Computed values

compound  symmetry  functional  remark  E − E(P3221) [meV atom⁻¹]
HgS  P63/mmc  PET-MAD-S 1.6 (machine-learned potential)  doubtful: it includes the strain energy of another functional's geometry  264.5